Calculated properties

r2SCAN+rVV10 gives NiRb₂As₂ (space group Cmcm) a ⟨q_Bader⟩(Rb) of 0.74 e, a ⟨q_Bader⟩(Ni) of 0.00 e and a ⟨q_Bader⟩(As) of -0.74 e. r2SCAN meta-GGA predicts that Pt₉La₂Sr (space group R-3m) has a ⟨q_Bader⟩(Sr) of 1.44 e, a ⟨q_Bader⟩(La) of 1.62 e and a ⟨q_Bader⟩(Pt) of -0.52 e. r2SCAN meta-GGA predicts that Tc₃FeO₁₂ (space group R3c) has a ⟨q_Bader⟩(Fe) of 1.99 e, a ⟨q_Bader⟩(Tc) of 2.62 e and a ⟨q_Bader⟩(O) of -0.82 e. r2SCAN+rVV10 predicts that Zr₂BaSe₄ (space group Cmcm) has a ⟨q_Bader⟩(Ba) of 1.42 e, a ⟨q_Bader⟩(Zr) of 1.81 e and a ⟨q_Bader⟩(Se) of -1.26 e. r2SCAN meta-GGA gives Au₅Sc₆ (space group Immm) a ⟨q_Bader⟩(Sc) of 1.61 e and a ⟨q_Bader⟩(Au) of -1.93 e. r2SCAN+rVV10 predicts that Bi₂InBa₇O₂ (space group I4/mmm) has a ⟨q_Bader⟩(Ba) of 1.24 e, a ⟨q_Bader⟩(In) of -1.98 e, a ⟨q_Bader⟩(Bi) of -1.86 e and a ⟨q_Bader⟩(O) of -1.49 e. r2SCAN+U+rVV10 gives Ti₂In₅Cl₁₂ (space group C2/m) a ⟨q_Bader⟩(In) of 0.90 e, a ⟨q_Bader⟩(Ti) of 1.90 e and a ⟨q_Bader⟩(Cl) of -0.69 e. r2SCAN+rVV10 gives C15H9NO6 (space group P-1) a ⟨q_Bader⟩(C) of 0.23 e, a ⟨q_Bader⟩(H) of 0.23 e, a ⟨q_Bader⟩(O) of -0.98 e and a ⟨q_Bader⟩(N) of 0.29 e. r2SCAN meta-GGA gives Na2NbF6 (space group P42/mnm) a ⟨q_Bader⟩(Na) of 0.91 e, a ⟨q_Bader⟩(Nb) of 2.72 e and a ⟨q_Bader⟩(F) of -0.76 e. r2SCAN meta-GGA gives Co₂HfSc₂ (space group Cmmm) a ⟨q_Bader⟩(Sc) of 1.06 e, a ⟨q_Bader⟩(Hf) of 1.37 e and a ⟨q_Bader⟩(Co) of -1.75 e. r2SCAN meta-GGA predicts that Ru₃Ni₃V₂ (space group Pmmm) has a ⟨q_Bader⟩(V) of 1.18 e, a ⟨q_Bader⟩(Ni) of -0.29 e and a ⟨q_Bader⟩(Ru) of -0.50 e. r2SCAN+U gives Mn₄Y₈Ba₅O₂₁ (space group I4/m) a ⟨q_Bader⟩(Ba) of 1.52 e, a ⟨q_Bader⟩(Y) of 2.18 e, a ⟨q_Bader⟩(Mn) of 1.41 e and a ⟨q_Bader⟩(O) of -1.46 e. r2SCAN+rVV10 gives Cd₂RbCl₅ (space group Cmcm) a ⟨q_Bader⟩(Rb) of 0.87 e, a ⟨q_Bader⟩(Cd) of 1.22 e and a ⟨q_Bader⟩(Cl) of -0.66 e. r2SCAN+rVV10 gives CaP₂F₁₂ (space group P-4m2) a ⟨q_Bader⟩(Ca) of 1.75 e, a ⟨q_Bader⟩(P) of 3.99 e and a ⟨q_Bader⟩(F) of -0.81 e. r2SCAN meta-GGA gives VSi₂ (space group Fddd) a ⟨q_Bader⟩(V) of 0.88 e and a ⟨q_Bader⟩(Si) of -0.44 e. r2SCAN meta-GGA gives TlVO3 (space group Pbcm) a ⟨q_Bader⟩(Tl) of 0.85 e, a ⟨q_Bader⟩(V) of 2.24 e and a ⟨q_Bader⟩(O) of -1.03 e.